DFT results

MgSnPb3Se5 (Cm) was studied in DFT (PBEsol), where its ΔH_mix relative to MgPb4Se5 (C2/m) and MgSn4Se5 (C2/m) equals 0.160 meV/atom.